Simulation summary

crystal, system, functional, remark, momentum-transfer cross section (at 100 eV) [Å²], momentum-transfer cross section (at 300 eV) [Å²], momentum-transfer cross section (at 1000 eV) [Å²], momentum-transfer cross section (at 3000 eV) [Å²]
scandium–platinum neutral-atom pair in isolation, "lowest electronic state found, classical scattering by the repulsive part of the potential, by centre-of-mass energy", scalar-relativistic PBE0, not checked against measurements, 4.12, 2.69, 1.53, 0.818